Calculations on Br2 F2 Pb1 Sn1 (P4mm) with LDA (remark: without LO-TO splitting) yield a highest Γ-point phonon frequency of 268 cm-1.
With rev-vdW-DF2, we obtain for Br3 Si1 (C2/m) ([100], [010] shear strain component = +2.25%) (remark: without LO-TO splitting) a highest Γ-point phonon frequency of 533 cm-1.